First-principles data

According to PBEsol, the band of the Si-O stretch of O bonded to Hf and Si (mixed with the bend of OH bonded to Si; motion of the slab's own bonds; the lower in wavenumber of 2 such; 2 modes per cell) at the reacting site after the step O-H* + O-Hf(NEtMe)3* → (O)2Hf(NEtMe)2* + HNEtMe (earlier: Hf(NEtMe)4 binds at O-H and loses NEtMe as HNEtMe) on a-SiO2 with 4.1 surface OH sites per nm² (1.5 nm² cell) (remark: one small patch, and a learned potential made the glass; the product may have lower forms) has an average interatomic distance in the bonds that stretch of 1.622 Å.